Relaxed structures from a DFT study of F on C's site next to vanadium (V, which isn't a vacancy) on Si's site in SiC (P63mc)

They can include metastable forms and reference structures, such as a clean host or a free molecule. Learned potentials proposed many of the starting structures, and made any amorphous part.

A periodic cell (C199FSi199V, charge +2, net moment 2 μB), relaxed in r2SCAN:
400
Lattice="15.3894 0 0 -7.6947 13.3276 0 0 0 20.1543" pbc="T T T"
C 3.078 0.001 1.893
C 9.233 -0.001 1.888
C 12.311 -0.001 1.888
C 1.538 2.665 1.889
C 4.616 2.665 1.889
C 7.694 2.661 1.886
C 10.772 2.664 1.887
C 13.85 2.662 1.886
C -0.001 5.331 1.89
C 3.077 5.331 1.889
C 6.155 5.33 1.889
C 9.231 5.322 1.878
C 12.312 5.322 1.878
C -1.529 8 1.878
C 1.541 7.997 1.886
C 4.613 7.997 1.886
C 7.683 8 1.876
C 10.771 7.983 1.928
C -3.073 10.668 1.886
C -0.003 10.662 1.889
C 3.077 10.663 1.888
C 6.156 10.663 1.887
C 9.221 10.67 1.878
C -1.539 13.325 1.888
C 7.693 13.326 1.887
Si -4.623 9.775 2.134
Si -0.002 1.781 2.516
Si 3.077 1.788 2.519
Si 6.156 1.782 2.514
Si 9.234 1.777 2.519
Si 12.31 1.777 2.519
Si -1.536 4.436 2.52
Si 1.54 4.444 2.519
Si 4.615 4.444 2.519
Si 7.69 4.436 2.52
Si 10.772 4.439 2.519
Si -3.032 7.079 2.519
Si 0.012 7.104 2.52
Si 3.078 7.106 2.518
Si 6.143 7.104 2.519
Si 9.184 7.079 2.52
Si -1.526 9.762 2.5
Si 1.543 9.77 2.513
Si 4.612 9.77 2.515
Si 7.676 9.761 2.505
Si 0.005 12.441 2.515
Si 3.078 12.439 2.518
Si 6.15 12.441 2.516
Si -6.16 12.46 2.507
Si -3.076 12.458 2.504
C 0.002 1.78 4.413
C 3.078 1.776 4.415
C 6.152 1.781 4.412
C 9.233 1.775 4.415
C 12.312 1.774 4.415
C -1.529 4.425 4.415
C 1.541 4.441 4.415
C 4.614 4.441 4.415
C 7.683 4.423 4.415
C 10.772 4.438 4.414
C -2.97 7.045 4.371
C 9.13 7.044 4.371
C 0.023 7.109 4.416
C 3.079 7.106 4.414
C 6.135 7.109 4.415
C -1.551 9.762 4.406
C 1.542 9.769 4.412
C 4.613 9.77 4.413
C 7.701 9.769 4.409
C 0.003 12.44 4.416
C 3.078 12.438 4.415
C 6.154 12.439 4.415
C -6.16 12.454 4.411
C -3.079 12.452 4.41
F -4.797 10 4.492
Si 9.244 0.006 5.043
Si 12.306 0.004 5.043
Si 15.363 0.028 5.047
Si 1.537 2.671 5.043
Si 4.616 2.673 5.043
Si 7.697 2.663 5.044
Si 10.773 2.664 5.041
Si 13.849 2.661 5.043
Si 0.003 5.325 5.041
Si 3.078 5.331 5.041
Si 6.153 5.327 5.041
Si 9.222 5.31 5.042
Si 12.321 5.308 5.044
V -4.61 8 4.963
Si 1.551 7.99 5.046
Si 4.608 7.992 5.045
Si 7.676 7.97 5.05
Si 3.08 10.666 5.043
Si 6.127 10.668 5.046
Si 3.072 0.023 5.058
Si 6.191 0.036 5.05
Si -1.518 7.962 5.054
Si 0.043 10.674 5.051
Si 9.034 10.79 5.122
Si -2.787 10.84 5.167
C -0.002 0.003 6.931
C 3.078 0.006 6.931
C 6.16 0.004 6.932
C 9.235 0.001 6.93
C 12.311 0 6.93
C -1.539 2.665 6.93
C 1.539 2.667 6.928
C 4.618 2.667 6.928
C 7.695 2.666 6.93
C 10.773 2.666 6.929
C -3.077 5.329 6.93
C 0.001 5.331 6.928
C 3.078 5.332 6.928
C 6.155 5.332 6.928
C 9.233 5.33 6.929
C -1.533 7.997 6.933
C 1.542 7.998 6.931
C 4.615 7.998 6.93
C 7.691 7.998 6.931
C -6.154 10.665 6.931
C -3.079 10.664 6.94
C 0.004 10.663 6.932
C 3.079 10.662 6.929
C 6.154 10.662 6.93
C -4.615 8.003 6.992
Si 1.533 0.899 7.568
Si 4.62 0.9 7.569
Si 7.705 0.898 7.569
Si 10.774 0.892 7.564
Si 13.844 0.895 7.567
Si -0.002 3.556 7.563
Si 3.078 3.558 7.563
Si 6.158 3.557 7.563
Si 9.236 3.556 7.564
Si 12.311 3.554 7.564
Si -1.538 6.213 7.565
Si 1.54 6.218 7.563
Si 4.617 6.219 7.563
Si 7.695 6.215 7.564
Si 10.773 6.22 7.565
Si -3.076 8.861 7.576
Si 0.008 8.879 7.57
Si 3.08 8.884 7.566
Si 6.151 8.881 7.567
Si 9.234 8.867 7.573
Si -4.622 11.573 7.573
Si -1.504 11.571 7.594
Si 1.55 11.555 7.568
Si 4.612 11.554 7.566
Si 7.671 11.564 7.583
C 1.539 0.889 9.456
C 4.617 0.889 9.456
C 7.696 0.889 9.458
C 10.773 0.889 9.456
C 13.85 0.889 9.457
C 0 3.554 9.455
C 3.078 3.555 9.455
C 6.156 3.555 9.455
C 9.234 3.553 9.456
C 12.312 3.553 9.457
C -1.539 6.22 9.457
C 1.539 6.22 9.456
C 4.617 6.22 9.455
C 7.695 6.22 9.456
C 10.773 6.213 9.463
C -3.069 8.89 9.464
C 0.003 8.886 9.458
C 3.078 8.886 9.457
C 6.154 8.886 9.457
C 9.227 8.89 9.463
C -4.617 11.55 9.452
C -1.537 11.552 9.466
C 1.54 11.551 9.457
C 4.617 11.551 9.456
C 7.694 11.552 9.461
Si -0.002 0.005 10.085
Si 3.078 0.004 10.083
Si 6.158 0.008 10.087
Si 9.236 0.002 10.084
Si 12.311 0.001 10.083
Si -1.539 2.667 10.082
Si 1.539 2.669 10.082
Si 4.617 2.67 10.082
Si 7.696 2.669 10.082
Si 10.773 2.666 10.082
Si 0 5.331 10.081
Si 3.078 5.332 10.081
Si 6.156 5.332 10.081
Si 9.234 5.329 10.083
Si 12.311 5.329 10.083
Si -1.534 7.995 10.086
Si 1.542 7.995 10.083
Si 4.616 7.995 10.082
Si 7.691 7.996 10.084
Si 10.772 7.994 10.078
Si -3.077 10.66 10.088
Si 0.007 10.659 10.087
Si 3.079 10.661 10.083
Si 6.151 10.66 10.085
Si 9.231 10.66 10.087
C 0 0.001 11.969
C 3.078 0 11.967
C 6.156 0.001 11.97
C 9.234 0 11.969
C 12.311 0 11.968
C -1.539 2.666 11.968
C 1.539 2.666 11.967
C 4.617 2.666 11.967
C 7.695 2.666 11.969
C 10.773 2.666 11.968
C -3.077 5.33 11.97
C 0 5.331 11.968
C 3.078 5.331 11.967
C 6.156 5.331 11.968
C 9.233 5.33 11.97
C -4.617 7.997 11.966
C -1.538 7.996 11.97
C 1.539 7.996 11.969
C 4.617 7.996 11.968
C 7.694 7.996 11.97
C -6.155 10.664 11.969
C -3.078 10.664 11.97
C 0 10.663 11.97
C 3.078 10.663 11.969
C 6.156 10.663 11.969
Si 0 1.779 12.598
Si 3.078 1.779 12.598
Si 6.156 1.78 12.599
Si 9.234 1.778 12.599
Si 12.311 1.778 12.598
Si -1.539 4.443 12.599
Si 1.539 4.443 12.598
Si 4.617 4.444 12.598
Si 7.694 4.443 12.599
Si 10.772 4.443 12.598
Si -3.078 7.107 12.597
Si 0.001 7.107 12.599
Si 3.078 7.107 12.598
Si 6.155 7.107 12.599
Si 9.233 7.107 12.597
Si -4.617 9.772 12.597
Si -1.538 9.773 12.599
Si 1.54 9.773 12.599
Si 4.616 9.773 12.599
Si 7.694 9.773 12.598
Si -6.156 12.441 12.599
Si -3.078 12.441 12.599
Si 0.001 12.44 12.599
Si 3.078 12.44 12.599
Si 6.155 12.44 12.598
C 0 1.778 14.493
C 3.078 1.778 14.492
C 6.155 1.778 14.493
C 9.233 1.777 14.493
C 12.311 1.777 14.493
C -1.539 4.442 14.494
C 1.539 4.443 14.493
C 4.616 4.443 14.493
C 7.694 4.442 14.494
C 10.772 4.442 14.494
C -3.078 7.108 14.493
C 0 7.107 14.494
C 3.078 7.108 14.493
C 6.155 7.107 14.493
C 9.233 7.108 14.492
C -4.617 9.774 14.493
C -1.539 9.774 14.493
C 1.539 9.773 14.493
C 4.616 9.773 14.493
C 7.694 9.774 14.492
C -6.156 12.44 14.493
C -3.078 12.44 14.493
C 0 12.44 14.493
C 3.078 12.439 14.494
C 6.155 12.44 14.493
Si -0.001 0.002 15.112
Si 3.077 0.003 15.111
Si 6.156 0.002 15.112
Si 9.234 0.001 15.114
Si 12.311 0.001 15.114
Si -1.539 2.666 15.114
Si 1.538 2.666 15.114
Si 4.616 2.667 15.114
Si 7.695 2.666 15.114
Si 10.772 2.665 15.114
Si -3.078 5.33 15.113
Si 0 5.33 15.114
Si 3.078 5.331 15.114
Si 6.155 5.33 15.114
Si 9.233 5.33 15.113
Si -4.617 7.995 15.109
Si -1.538 7.995 15.111
Si 1.539 7.996 15.114
Si 4.616 7.996 15.113
Si 7.693 7.995 15.111
Si -6.157 10.663 15.109
Si -3.077 10.662 15.109
Si 0.001 10.663 15.112
Si 3.078 10.663 15.114
Si 6.154 10.663 15.111
C -0.001 0.002 17.003
C 3.077 0.002 17.003
C 6.155 0.001 17.004
C 9.233 0 17.005
C 12.311 0 17.005
C -1.539 2.665 17.004
C 1.539 2.666 17.005
C 4.616 2.666 17.005
C 7.694 2.665 17.005
C 10.772 2.665 17.004
C -3.078 5.33 17.005
C 0 5.331 17.005
C 3.077 5.331 17.005
C 6.154 5.331 17.005
C 9.233 5.33 17.005
C -1.538 7.996 17.003
C 1.539 7.996 17.004
C 4.615 7.996 17.003
C 7.692 7.996 17.003
C 10.772 7.995 17.003
C -3.078 10.662 17.004
C 0.001 10.662 17.003
C 3.077 10.662 17.004
C 6.153 10.662 17.002
C 9.232 10.662 17.003
Si 1.537 0.891 17.629
Si 4.617 0.891 17.629
Si 7.696 0.889 17.631
Si 10.772 0.889 17.632
Si 13.848 0.89 17.631
Si -0.001 3.554 17.632
Si 3.077 3.555 17.632
Si 6.155 3.554 17.632
Si 9.233 3.551 17.63
Si 12.311 3.551 17.63
Si -1.538 6.217 17.63
Si 1.539 6.219 17.632
Si 4.616 6.219 17.632
Si 7.692 6.217 17.63
Si 10.772 6.215 17.624
Si -3.076 8.882 17.618
Si 0.003 8.885 17.628
Si 3.077 8.885 17.631
Si 6.152 8.885 17.627
Si 9.23 8.882 17.618
Si -4.618 11.555 17.615
Si -1.535 11.553 17.62
Si 1.54 11.551 17.631
Si 4.614 11.552 17.63
Si 7.688 11.554 17.619
C 1.538 0.889 19.531
C 4.616 0.889 19.531
C 7.695 0.888 19.53
C 10.772 0.888 19.53
C 13.849 0.888 19.529
C -0.001 3.554 19.531
C 3.077 3.554 19.531
C 6.155 3.553 19.531
C 9.233 3.55 19.527
C 12.311 3.551 19.527
C -1.539 6.219 19.529
C 1.538 6.219 19.53
C 4.616 6.219 19.53
C 7.693 6.219 19.528
C 10.772 6.211 19.532
C -3.078 8.883 19.527
C 0.002 8.886 19.526
C 3.077 8.886 19.529
C 6.152 8.887 19.525
C 9.231 8.883 19.526
C -4.619 11.554 19.521
C -1.532 11.555 19.526
C 1.539 11.551 19.53
C 4.615 11.551 19.53
C 7.684 11.556 19.523
Si -0.005 0.007 20.146
Si 3.077 0.009 20.143
Si 6.158 0.007 20.146
Si 9.235 0 20.15
Si -1.54 2.665 20.15
Si 4.616 2.669 20.15
Si 7.694 2.665 20.149
Si -3.072 5.321 20.147
Si 9.226 5.321 20.147
Si -1.528 7.992 20.141
Si 1.542 7.995 20.148
Si 4.613 7.995 20.148
Si 7.681 7.993 20.141
Si 10.771 7.98 20.107
Si -3.067 10.67 20.093
Si 0.008 10.66 20.146
Si 3.077 10.661 20.149
Si 6.146 10.66 20.146
Si 9.216 10.672 20.093
Si 12.309 0 20.15
Si 1.538 2.669 20.15
Si 10.772 2.664 20.151
Si 0.002 5.33 20.151
Si 3.077 5.331 20.151
Si 6.152 5.33 20.151

A periodic cell (C199FSi199V, net moment 2 μB), relaxed in r2SCAN:
400
Lattice="15.3894 0 0 -7.6947 13.3276 0 0 0 20.1543" pbc="T T T"
Si 12.307 0.003 -0.002
Si 7.694 2.668 -0.002
Si 10.77 2.667 0
Si 13.846 2.668 -0.002
Si -0.003 5.333 -0.001
Si 3.076 5.332 -0.001
Si 6.154 5.332 -0.001
Si 9.231 5.331 -0.002
Si 1.538 7.997 0
Si 4.615 7.997 -0.001
Si 3.075 10.664 -0.001
C 3.057 0.02 1.85
C 6.166 0.014 1.854
C 9.23 0.002 1.887
C 12.305 0.003 1.888
C 15.38 0.006 1.88
C 1.529 2.675 1.88
C 4.616 2.669 1.883
C 7.693 2.668 1.89
C 10.769 2.668 1.889
C 13.845 2.67 1.888
C -0.005 5.336 1.889
C 3.076 5.333 1.888
C 6.154 5.332 1.889
C 9.231 5.332 1.89
C 12.308 5.333 1.887
C -1.542 7.995 1.878
C 1.536 7.999 1.89
C 4.614 7.998 1.888
C 7.691 7.995 1.883
C 10.766 7.981 1.854
C -3.09 10.669 1.873
C -0.001 10.666 1.878
C 3.071 10.664 1.889
C 6.143 10.666 1.88
C 9.206 10.671 1.85
Si -4.667 9.754 2.433
Si -3.086 12.492 2.433
Si -0.006 1.782 2.516
Si 3.069 1.793 2.503
Si 6.154 1.78 2.517
Si 9.231 1.779 2.52
Si 12.307 1.78 2.52
Si -1.543 4.446 2.52
Si 1.534 4.449 2.518
Si 4.615 4.445 2.519
Si 7.693 4.444 2.522
Si 10.77 4.444 2.52
Si -3.083 7.11 2.51
Si -0.003 7.111 2.52
Si 3.076 7.109 2.52
Si 6.153 7.108 2.519
Si 9.23 7.108 2.517
Si -1.53 9.768 2.478
Si 1.535 9.775 2.52
Si 4.609 9.775 2.518
Si 7.676 9.774 2.503
Si -6.166 12.445 2.499
Si -0.004 12.443 2.51
Si 3.073 12.441 2.52
Si 6.149 12.442 2.516
C -4.676 9.755 4.295
C -3.091 12.5 4.295
C -0.005 1.782 4.412
C 3.068 1.799 4.391
C 6.153 1.767 4.42
C 9.231 1.776 4.416
C 12.308 1.779 4.415
C -1.542 4.448 4.415
C 4.618 4.443 4.414
C 7.696 4.442 4.419
C 10.772 4.446 4.416
C 1.533 4.453 4.412
C -3.08 7.116 4.41
C -0.009 7.121 4.418
C 3.076 7.109 4.415
C 6.156 7.107 4.414
C 9.241 7.116 4.42
C -1.561 9.786 4.393
C 1.523 9.775 4.418
C 4.605 9.773 4.412
C 7.67 9.771 4.391
C -6.164 12.444 4.395
C -0.008 12.437 4.41
C 3.071 12.439 4.415
C 6.149 12.441 4.412
Si -3.143 10.7 4.606
Si 3.063 0.028 5.011
Si 12.306 0.002 5.039
Si 15.383 0.004 5.036
Si 1.531 2.677 5.036
Si 4.613 2.665 5.037
Si 7.691 2.661 5.041
Si 10.77 2.667 5.039
Si 13.847 2.669 5.039
Si -3.079 5.337 5.039
Si -0.004 5.339 5.041
Si 3.078 5.331 5.038
Si 6.157 5.331 5.04
Si 9.236 5.337 5.041
Si -4.605 8.02 5.032
Si -1.551 8.004 5.045
Si 1.539 7.997 5.042
Si 4.617 7.996 5.038
Si 7.694 8 5.037
Si -0.012 10.669 5.045
Si 3.069 10.662 5.041
Si 6.143 10.663 5.036
Si 9.201 10.661 5.011
Si -1.553 13.306 5.032
Si 1.534 13.326 5.039
F -3.477 10.894 6.201
C 12.304 0.002 6.928
C 15.38 0.005 6.924
C 3.066 0.098 6.881
C 7.688 2.646 6.93
C 1.527 2.684 6.925
C 4.628 2.665 6.927
C 10.77 2.667 6.928
C 13.845 2.672 6.928
C -3.073 5.343 6.929
C 0.004 5.334 6.929
C 3.086 5.325 6.927
C 6.162 5.327 6.928
C 9.247 5.347 6.93
C -1.506 7.992 6.936
C 1.56 7.984 6.93
C 4.626 7.992 6.927
C 7.701 7.988 6.927
C -4.553 8.083 6.936
C 0.021 10.636 6.936
C 9.143 10.623 6.881
C 3.077 10.657 6.929
C 6.134 10.663 6.925
C -1.582 13.23 6.936
C 1.531 13.317 6.929
Si 1.535 0.9 7.547
Si 7.682 11.548 7.547
Si 7.673 0.849 7.562
Si 4.608 0.878 7.554
Si 10.766 0.888 7.559
Si 13.846 0.891 7.556
Si 3.081 3.548 7.556
Si -0.003 3.56 7.558
Si 6.157 3.551 7.559
Si 9.235 3.553 7.56
Si 12.309 3.56 7.559
Si -1.529 6.218 7.565
Si 1.55 6.211 7.56
Si 4.624 6.215 7.558
Si 7.698 6.22 7.559
Si 10.796 6.258 7.562
Si 0.034 8.865 7.568
Si 3.091 8.88 7.56
Si 6.162 8.886 7.556
Si 9.239 8.898 7.554
Si 1.545 11.542 7.565
V -4.631 11.559 7.621
Si 4.61 11.55 7.558
Si -2.954 8.92 7.689
Si -1.507 11.426 7.689
C 1.546 0.885 9.452
C 4.622 0.881 9.459
C 7.693 0.88 9.456
C 10.772 0.887 9.454
C 13.852 0.888 9.452
C 3.082 3.549 9.453
C 0.003 3.552 9.455
C 6.159 3.551 9.454
C 9.235 3.553 9.454
C 12.312 3.556 9.454
C -1.529 6.216 9.462
C 1.547 6.214 9.457
C 4.622 6.216 9.454
C 7.699 6.219 9.454
C 10.779 6.225 9.456
C -3.056 8.861 9.548
C 0.012 8.878 9.468
C 3.086 8.881 9.457
C 6.162 8.884 9.453
C 9.243 8.884 9.459
C -1.508 11.543 9.547
C 1.547 11.544 9.462
C 4.62 11.549 9.455
C 7.701 11.546 9.452
C -4.596 11.538 9.603
Si 3.085 -0.001 10.101
Si 6.161 0.003 10.102
Si 12.314 -0.001 10.076
Si -1.537 2.664 10.076
Si 1.543 2.66 10.075
Si 4.62 2.66 10.078
Si 7.696 2.662 10.075
Si 10.774 2.665 10.077
Si -3.073 5.332 10.08
Si 0.008 5.325 10.081
Si 3.085 5.325 10.077
Si 6.161 5.328 10.077
Si 9.237 5.332 10.075
Si -1.515 7.98 10.118
Si 1.552 7.989 10.085
Si 4.625 7.993 10.077
Si 7.701 7.996 10.078
Si 10.773 7.991 10.102
Si 0.026 10.649 10.118
Si -6.152 10.656 10.101
Si -3.065 10.654 10.144
Si 3.087 10.658 10.081
Si 6.162 10.661 10.075
Si -7.689 13.325 10.072
Si 1.54 13.323 10.08
C 3.081 0.01 11.991
C 6.158 0.002 11.986
C 12.313 -0.001 11.966
C -1.537 2.665 11.966
C 1.542 2.665 11.967
C 4.62 2.665 11.969
C 7.697 2.663 11.966
C 10.775 2.664 11.966
C -3.074 5.331 11.969
C 0.006 5.328 11.97
C 3.083 5.328 11.967
C 6.16 5.329 11.966
C 9.237 5.33 11.966
C -1.523 7.989 11.997
C 1.548 7.991 11.974
C 4.622 7.994 11.967
C 7.697 7.994 11.969
C 10.771 7.994 11.987
C -3.063 10.654 12.021
C 0.015 10.652 11.996
C 3.083 10.658 11.97
C 6.158 10.66 11.967
C 9.227 10.655 11.991
C -7.692 13.326 11.965
C 1.541 13.325 11.969
Si 0.003 1.776 12.594
Si 3.08 1.781 12.606
Si 6.158 1.779 12.604
Si 9.236 1.775 12.596
Si 12.314 1.776 12.595
Si -1.535 4.441 12.597
Si 1.543 4.439 12.597
Si 4.621 4.441 12.597
Si 7.698 4.441 12.594
Si 10.775 4.442 12.596
Si -3.074 7.106 12.607
Si 0.012 7.101 12.612
Si 3.086 7.104 12.599
Si 6.16 7.105 12.597
Si 9.233 7.106 12.604
Si -4.617 9.772 12.617
Si -1.527 9.767 12.627
Si 1.551 9.767 12.612
Si 4.622 9.771 12.597
Si 7.692 9.77 12.606
Si -6.155 12.438 12.603
Si -3.076 12.44 12.617
Si 0.004 12.437 12.607
Si 3.081 12.437 12.597
Si 6.158 12.438 12.594
C 0.001 1.778 14.491
C 3.079 1.782 14.5
C 6.157 1.779 14.498
C 9.235 1.776 14.492
C 12.312 1.777 14.491
C -1.537 4.442 14.493
C 1.541 4.442 14.493
C 4.619 4.443 14.493
C 7.696 4.442 14.49
C 10.774 4.442 14.492
C -3.076 7.107 14.5
C 0.007 7.104 14.503
C 3.082 7.106 14.495
C 6.157 7.106 14.493
C 9.232 7.106 14.498
C -4.618 9.771 14.507
C -1.532 9.769 14.514
C 1.546 9.769 14.503
C 4.618 9.771 14.493
C 7.691 9.77 14.5
C -6.156 12.44 14.497
C -3.077 12.441 14.507
C 0.002 12.438 14.5
C 3.079 12.437 14.493
C 6.156 12.438 14.491
Si -0.001 0.001 15.112
Si 3.077 0.003 15.117
Si 6.158 0.002 15.119
Si 9.236 0 15.116
Si 12.312 -0.001 15.113
Si -1.538 2.665 15.113
Si 1.539 2.667 15.115
Si 4.618 2.668 15.117
Si 7.696 2.667 15.115
Si 10.774 2.665 15.114
Si -3.076 5.329 15.116
Si 0.003 5.328 15.118
Si 3.08 5.33 15.116
Si 6.157 5.33 15.114
Si 9.234 5.329 15.115
Si -1.534 7.992 15.123
Si 1.545 7.993 15.122
Si 4.619 7.995 15.116
Si 7.693 7.994 15.117
Si 10.772 7.994 15.119
Si -3.076 10.661 15.121
Si 0.006 10.66 15.123
Si 3.082 10.661 15.118
Si 6.154 10.661 15.115
Si 9.231 10.662 15.117
C 3.075 0.003 17.004
C 6.157 0.002 17.006
C 9.235 0.001 17.003
C 12.31 0.001 17.003
C 15.385 0.003 16.999
C -1.54 2.666 17.003
C 1.536 2.669 17.003
C 4.617 2.669 17.005
C 7.695 2.668 17.003
C 10.772 2.666 17.004
C -3.078 5.329 17.003
C 0 5.331 17.006
C 3.078 5.332 17.005
C 6.156 5.331 17.004
C 9.232 5.329 17.003
C -1.538 7.994 17.009
C 1.541 7.996 17.009
C 4.616 7.997 17.006
C 7.692 7.995 17.005
C 10.771 7.994 17.006
C -3.079 10.663 17.007
C 0.003 10.663 17.009
C 3.078 10.662 17.006
C 6.152 10.663 17.003
C 9.229 10.663 17.004
Si 1.533 0.892 17.627
Si 4.616 0.892 17.629
Si 7.698 0.892 17.629
Si 10.772 0.89 17.634
Si 13.847 0.89 17.632
Si -0.003 3.555 17.634
Si 3.077 3.555 17.634
Si 6.156 3.555 17.634
Si 9.233 3.554 17.634
Si 12.31 3.554 17.634
Si -1.54 6.217 17.634
Si 1.539 6.219 17.637
Si 4.617 6.22 17.635
Si 7.694 6.219 17.634
Si 10.771 6.215 17.629
Si -3.079 8.884 17.63
Si 0.001 8.884 17.635
Si 3.078 8.886 17.637
Si 6.154 8.886 17.634
Si 9.23 8.884 17.629
Si -4.62 11.553 17.627
Si -1.538 11.552 17.63
Si 1.541 11.553 17.634
Si 4.615 11.553 17.634
Si 7.688 11.554 17.627
C 1.527 0.896 19.517
C 4.614 0.893 19.521
C 7.699 0.894 19.521
C 10.77 0.891 19.53
C 13.844 0.892 19.527
C -0.006 3.558 19.529
C 3.075 3.556 19.529
C 6.155 3.556 19.529
C 9.232 3.555 19.531
C 12.308 3.555 19.53
C -1.542 6.219 19.529
C 1.537 6.221 19.532
C 4.616 6.22 19.531
C 7.693 6.219 19.529
C 10.77 6.213 19.521
C -3.081 8.885 19.523
C -0.001 8.886 19.53
C 3.076 8.887 19.532
C 6.153 8.887 19.529
C 9.229 8.885 19.521
C -4.624 11.555 19.519
C -1.54 11.554 19.523
C 1.538 11.554 19.529
C 4.611 11.554 19.529
C 7.683 11.557 19.518
Si 3.065 0.01 20.127
Si 6.161 0.009 20.13
Si 15.381 0.005 20.145
Si 1.532 2.671 20.147
Si 4.616 2.669 20.148
Si -1.541 7.995 20.143
Si 7.692 7.996 20.148
Si 10.767 7.987 20.13
Si -3.083 10.665 20.131
Si 0 10.665 20.143
Si 6.148 10.665 20.147
Si 9.218 10.668 20.127
Si 9.233 0.003 20.151
Si 12.308 5.33 20.151
